Computed values

The point defect Ni_Fe in Mn-Fe-Co compound MnFe2Co9 (P4/mmm) (25% Ni-doped) was studied in DFT-PBEsol (remark: doubtful), where its electronic density of states near the Fermi level (within about 0.4 eV) equals 1.190 states/eV per atom, its near-E_F spin polarization equals -35.17 %, its cell spin magnetic moment equals 33.28 Bohr magnetons and its largest on-site spin moment equals 2.594 Bohr magnetons.